Simulation summary

compound; symmetry; case; theory; calculated energy gap [eV]
NaRb₃H₄; C2; -; PBE; 2.85
As₂SeS₂; -; isolated sheet, -1% biaxial strain in its plane; HSE06; 2.89